Simulation summary

compound & space group & method & theoretical lowest direct band-to-band transition energy minus band gap in DD-RSH-CAM [eV] \\
\hline
CaSc2O4 & Pnma & DD-RSH-CAM & 0.00 \\
scandium selenite & P6$_3$/m & DD-RSH-CAM with spin-orbit coupling & 0.09 \\